formula  symmetry  functional  mean separation ⟨d⟩ between silver and its 12 closest neighbors [Å]
Ni2Cu3Ag  Amm2  PBEsol  2.598